[r²SCAN] Ba4CaAg (P4/mmm), (110) surface, 8.7 Å film: mean distance to the nearest neighbour = 3.768 Å, distance between the film's outermost nuclei = 6.368 Å, shortest distance between two atoms = 3.370 Å
[r²SCAN] tetragonal calcium lanthanum copper oxide (CaLa₂Cu₂O₆) (I4/mmm), (1 0 1) surface plane, 3.7-Å-thick slab: mean distance to the nearest neighbour = 2.088 Å, distance between the film's outermost nuclei = 3.950 Å, shortest distance between two atoms = 1.904 Å
[r²SCAN] Hf2N2Se (Immm), (100) surface, 7.1 Å film: mean distance to the nearest neighbour = 2.121 Å, distance between the film's outermost nuclei = 5.368 Å, shortest distance between two atoms = 1.946 Å
[r²SCAN] (11-20) rhombohedral La-Ag-Zn compound LaAg₂Zn surface (R-3m), 11.4-Å-thick slab: mean distance to the nearest neighbour = 2.822 Å, distance between the film's outermost nuclei = 9.203 Å, shortest distance between two atoms = 2.704 Å
[r²SCAN] tetragonal yttrium tin sulfide (Y₅SnS₄) (I4/m), (0 0 1) surface plane, 11.2-Å-thick slab: mean distance to the nearest neighbour = 2.750 Å, distance between the film's outermost nuclei = 9.761 Å, shortest distance between two atoms = 2.662 Å
[r²SCAN] trigonal indium tin antimonide (InSnSb) (P3m1), (11-20) surface plane, 8.6-Å-thick slab: mean distance to the nearest neighbour = 2.946 Å, distance between the film's outermost nuclei = 7.303 Å, shortest distance between two atoms = 2.897 Å
[GGA-PBEsol] (0 1 0) orthorhombic ordered MgS₀.₅Se₀.₅ surface (Pmmn), 21.3-Å-thick slab: mean distance to the nearest neighbour = 2.604 Å, distance between the film's outermost nuclei = 18.97 Å, shortest distance between two atoms = 2.521 Å
[r²SCAN] Sc2HfRu3 (P4/mmm), (101) surface, 9.1 Å film: mean distance to the nearest neighbour = 2.660 Å, distance between the film's outermost nuclei = 7.794 Å, shortest distance between two atoms = 2.556 Å
[r²SCAN] (1 0 0) tetragonal Mn-Ga compound Mn₂Ga₅ surface (P4/mbm), 4.3-Å-thick slab: mean distance to the nearest neighbour = 2.543 Å, distance between the film's outermost nuclei = 4.264 Å, shortest distance between two atoms = 2.527 Å
[r²SCAN] (1 0 0) monoclinic V-Co compound V₃Co₇ surface (C2/m), 12.4-Å-thick slab (remark: doubtful): mean distance to the nearest neighbour = 2.400 Å, distance between the film's outermost nuclei = 11.14 Å, shortest distance between two atoms = 2.373 Å
[r²SCAN] orthorhombic scandium zinc silicide (Sc₆Zn₅Si) (Cmmm), (0 1 0) surface plane, 7.0-Å-thick slab: mean distance to the nearest neighbour = 2.827 Å, distance between the film's outermost nuclei = 4.885 Å, shortest distance between two atoms = 2.809 Å
[r²SCAN] (0001) trigonal Pt-Ag compound Pt₈Ag surface (P-31m), 6.8-Å-thick slab: mean distance to the nearest neighbour = 2.784 Å, distance between the film's outermost nuclei = 4.564 Å, shortest distance between two atoms = 2.780 Å